First-principles data

compound & system & theory & remark & result \\
\hline
OH-terminated amorphous Ta2O5 (4.7 OH nm⁻²) & Ta atom (in C8H19N2Ta; bonded to 2 N, and to 2 O of the surface) of the adsorbed product of the step O-H* + O-Ta(NtBu)(NEt2)2* → (O)2Ta(NtBu)(NEt2)* + HNEt2 (earlier: Ta(NtBu)(NEt2)3 binds at O-H and loses NEt2 as HNEt2), 0.79 nm⁻² coverage & r2SCAN on r2SCAN+rVV10 geometries & one small patch, and a learned potential made the glass; the surface is metastable, as it has a lower form; the product may have lower forms & Bader atomic charge q(Ta) in the electronic ground state 2.50 e; Ta Bader charge (core-hole state, incl. hole charge) 2.34 e; Bader electrons gained by the adsorbate upon core-hole creation (overestimates the charge transfer) 0.39 \\
clean Ta(110) & surface Ta atom (bonded to H and 10 Ta, and to C and Si of the adsorbate; 0.2 Å above the adsorbate-free surface's top heavy atom) beside the adsorbed product of the step SiHMe3 → SiMe3* + H*, 0.81 nm⁻² coverage & r2SCAN on r2SCAN+rVV10 geometries & the product may have lower forms & Bader atomic charge q(Ta) in the electronic ground state 0.17 e; Ta Bader charge (core-hole state, incl. hole charge) -0.55 e \\
added Ta atom in a-NbN & largest-void insertion with ionic relaxation, mean of the per-site values & r2SCAN & a learned potential made the glass & Bader partial charge of tantalum at rest, not at the saddle point 1.53 e; volume assigned to tantalum at rest by Bader partitioning of the charge density 13.1 Å^3; on-site magnetic moment of tantalum in its relaxed configuration 0 μ_B; separation of the tantalum atom from its closest neighbor in the relaxed state 2.05 angstrom \\
uncovered, distorted (100) face of TaN in its cubic phase & surface Ta atom (bonded to 5 N, and to O of the adsorbate; level with the adsorbate-free surface's top heavy atom) beside intact adsorbed NO, 0.65 nm⁻² coverage & r2SCAN on r2SCAN+rVV10 geometries & the thin slab distorts; the surface is metastable, as it has a lower form; a bond of the surface opens & Bader atomic charge q(Ta) in the electronic ground state 2.31 e; Ta Bader charge (core-hole state, incl. hole charge) 1.87 e \\